With DD-PBE0 on HSE06 geometries, we obtain for a complex of hydrogen in an interstitial position and a native oxygen interstitial in ferroelectric orthorhombic hafnium oxide (charge 0, spin 1/2, about C1 symmetry, nucleus: O with 2 O at 2.05 to 2.29 Å and 3 Hf at 2.08 to 2.22 Å, part of the defect and with the most spin) (remark: this charge is never the stable one; the electron may be partly the host's own) an isotropic ¹⁷O hyperfine constant A_iso of -51.0 MHz, a uniaxial hyperfine constant b of the oxygen-17 nucleus (A∥ = a + 2b) of -89.0 MHz, an oxygen-17 quadrupole coupling constant (QCC) of -8.11 MHz and a N↑ − N↓ in the atom's Voronoi cell of 0.544 electrons.
With DFT (r2SCAN), we obtain for an O atom (bonded to 4 In; 2.89 Å from the defect) at interstitial H (charge -1; as a hydroxyl; nearest metals Ga at 2.4 Å, In at 2.6 Å, In at 2.6 Å, Ga at 2.8 Å and In at 2.9 Å) in amorphous In-Ga mixed oxide with a molar In-to-Ga ratio of 2:1 (remark: not checked against measurements; a learned potential made the glass; metals trap two of the electrons, and in HSE06 such forms are almost never as stable as charge +1; without the cell's charged background, about 0.2 eV higher per unit of positive charge; with the core hole its sign may differ) an O 1s binding energy shift without final-state effects, relative to the O average in the defect-free film of 0.11 eV and an initial-state chemical shift of the O 1s XPS binding energy from the same atom's defect-free value of 0.01 eV.
With r2SCAN+rVV10, we obtain for the reaction Al(CH3)3(g) → Al(CH3)2* + CH3* (dissociative adsorption; Al(CH3)2 goes to the As atom and CH3 to the Ga atom) at the two atoms of one dimer (bare Ga and bare As) on clean (001) surface of GaAs in the c(4×4)α reconstruction (middle dimer of the dimer group, 1.28 nm² slab cell) a ZPE contribution to the surface reaction barrier Ea, referenced to the adsorbed reactant of -0.01 eV, a zero-point vibrational energy (ZPVE) correction to the TS energy, relative to the separated reactants of 0.07 eV, a ZPE correction to the adsorption energy of the unreacted adsorbed state of 0.08 eV and a zero-point correction to ΔE_rxn, from the separated reactants to the product of 0.08 eV.
With ωB97X-D3(BJ), we obtain for gaseous Al(CH2SiMe3)Cl2 (name: dichloro(trimethylsilylmethyl)aluminium) a charge on the Al atom from Hirshfeld population analysis (HPA) of 0.51 e, a Hirshfeld charge on the trimethylsilylmethyl ligand of -0.07 e and a Hirshfeld charge per Cl atom of -0.21 e.
With transition-state theory on ωB97M-V//r2SCAN+rVV10, we obtain for the reaction [C4H8O]H* + Ru(EtCp)2 → [C4H8O]Ru(EtCp)* + EtCpH (Ru(EtCp)2 = bis(ethylcyclopentadienyl)ruthenium) at a full inhibitor layer of butanal (bound by butanal + H* → C4H9O*; 3.0 per nm²), less one molecule per cell, on hydroxylated monoclinic ZrO₂(1̄11) facet bearing 4.5 bridging OH groups per square nanometer (A = 1.33 nm², P = 10 Pa) (remark: not checked against measurements; an unconfirmed saddle; the separated products may be too high; with estimated vibrations) a log10 of the net rate per site in s⁻¹ at 150 °C, ignoring competing reactions of -23.4, a log10 of the net rate per site in s⁻¹ at 250 °C, ignoring competing reactions of -18.9 and a log10 of the net rate per site in s⁻¹ at 350 °C, ignoring competing reactions of -16.1.
Calculations on the gas-phase reaction Al(CF3)3 → Al(CF3)2 + CF3 with r2SCAN-D4//PBE0-D3(BJ) (remark: not checked against measurements) yield a BDE_298 of 281.1 kJ mol⁻¹.
Calculations on the reaction SiH4(g) → SiH3* + H* (dissociative adsorption; SiH3 goes to the Ga adatom and H to the Ga rest atom) at an adatom and the nearest rest atom (bare Ga and bare Ga) on clean GaN(0001)-2×2 with Ga adatoms (1.05 nm² cell) with transition-state theory on r2SCAN+rVV10 (remark: this method missed its lab check on barriers; other bonds change too) yield a log10(rate/s⁻¹) per free site from the gas at 1 Torr, 700 °C of 4.0, a log10(rate/s⁻¹) per free site from the gas at 1 Torr, 900 °C of 3.9, a log10(rate/s⁻¹) per free site from the gas at 1 Torr, 1100 °C of 3.8, a log₁₀ of the first-order rate constant for reaction from the adsorbed state, in s⁻¹, at 700 °C of 10.4, a log₁₀ of the first-order rate constant for reaction from the adsorbed state, in s⁻¹, at 900 °C of 10.7 and a log₁₀ of the first-order rate constant for reaction from the adsorbed state, in s⁻¹, at 1100 °C of 10.9.
With HSE06 on r2SCAN+rVV10 geometries, we obtain for layered hexagonal (held flat) ZnO with Ca on 25% of the cation sites (stress-free, one quasi-random Zn36Ca12O48 cell) (remark: this method missed its lab check) a calculated band gap Eg (counting any defect levels) of 3.06 eV.
Calculations on the aqueous reaction with reactants HF and Si(OH)₃(NHSiF₃) and products SiF₃(NH₂) and SiF(OH)₃ (solutes in molecular (undissociated) form, 1 M in pure water, implicit solvation only) with ωB97M-V/SMD//B3LYP-D4 (remark: checked against only a few measurements; the continuum hydrates HF too weakly) yield a Gibbs free energy change for the reaction at 25 °C of -78.7 kJ mol⁻¹ and a reaction energy (electronic, no ZPE or thermal corrections) of -66.1 kJ mol⁻¹.
Calculations on an O atom (bonded to 2 In and 1 Ga; 2.43 Å from the defect) at interstitial H (charge -1; as a hydroxyl; nearest metals Ga at 2.5 Å, In at 2.6 Å, Zn at 2.8 Å, Zn at 2.9 Å and In at 3.1 Å) in amorphous form of InGaZnO₄ with DFT (r2SCAN) (remark: such values missed their lab check; a learned potential made the glass; it may ionize in a larger cell; metals trap two of the electrons, and in HSE06 such forms are almost never as stable as charge +1) yield a NQCC C_Q for ¹⁷O of 3.34 MHz and an EFG asymmetry parameter η of 0.58.
Calculations on the dissociative attachment process e + GeH(OH)₃ → H + Ge(OH)₃⁻ in the gas phase with B2GP-PLYP-D3(BJ)//ωB97X-D3(BJ) (remark: not checked against measurements) yield a thermochemical threshold at 0 K of 1.00 eV.
Calculations on an isolated pair of neutral F and Tc atoms (lowest electronic state found, positive if the Tc end is positive) with scalar-relativistic r2SCAN yield a dipole at 0.5 Å internuclear separation of -2.33 D, a dipole at 0.6 Å internuclear separation of -1.73 D, a dipole at 0.7 Å internuclear separation of -2.42 D, a dipole at 0.8 Å internuclear separation of -3.42 D, a dipole at 0.9 Å internuclear separation of -3.97 D and a dipole at 1 Å internuclear separation of -3.80 D.